Simulation summary

| Formula | Space group | System | Functional | Remark | Result |
|---|---|---|---|---|---|
| TaNbSn2Se6Te2 | P3m1, #156 | - | PET-OMAD-S (machine-learned potential) | doubtful: it includes the strain energy of another functional's geometry | formation energy -0.45 eV/atom |
| Li3N | P6/mmm | - | B1WC | doubtful: it includes the strain energy of another functional's geometry | energy relative to the Pm-3m structure -14.87 meV/atom |
| Pb3Ge5Se2Te6 | Cm, #8 | - | r²SCAN | - | calculated band gap 0.37 eV |
| HfZrZn2Ga4 | I4/mmm | +0.5% biaxial strain in the (110) plane | r²SCAN | - | lattice constant a 5.736 Å; lattice constant c 7.992 Å; density 8.580 g/cm³; mean distance to the nearest neighbour 2.841 Å; shortest distance from Hf to its first shell of neighbours 2.841 Å; longest distance from Hf to its first shell of neighbours 2.868 Å |
| BaAl2SnO6 | P4/mmm, #123 | under 4 GPa | GGA-PBEsol | - | calculated band gap 0.00 eV |
| BaNiO2 | P3121, #152 | all spins aligned parallel | GGA-PBEsol | - | lattice constant a 5.748 Å; lattice constant c 6.620 Å; density 5.996 g/cm³; mean distance to the nearest neighbour 2.064 Å |
| SiSb4S7 | P-3m1, #164 | - | optB88-vdW | - | calculated smallest direct gap 0.301 eV |
| WRe2S6 | P-6m2, #187 | - | r2SCAN+D3(BJ) | - | density 7.359 g/cm³; mean distance to the nearest neighbour 2.392 Å; lattice constant a 3.233 Å; lattice constant c 18.66 Å; mean distance from the Re site to its 6 nearest neighbours 2.379 Å |
| Cs2NaSbF6 | Fm-3m, #225 | - | GGA-PBEsol | - | calculated band gap 4.13 eV |
| CsCl-type CoGa | - | - | AM05 | - | density of states within about 0.2 eV of the Fermi level 0.699 states/eV per atom; mean Fermi velocity 2.681 10⁵ m/s |
| CuCr5Se8 | F-43m, #216 | under biaxial strain of -2.4% in the (001) plane | MACE-MPA-0 (machine-learned potential) | - | volume 20.6 Å³/atom |
| A15 Mo3Pt | - | under 5 GPa | HSE12s | doubtful: the cells may be in different spin or electronic states, so their differences needn't come from the stated change | density of states within about 0.2 eV of the Fermi level 0.667 states/eV per atom |